First-principles data

Q: What does r²SCAN give for NbW2Al [#123]?
A: The lattice constant a is 4.308 Å, the lattice constant c is 3.466 Å, the density is 12.59 g/cm³, the mean distance to the nearest neighbour is 2.765 Å and the mean distance from W to its 14 nearest neighbours is 2.945 Å.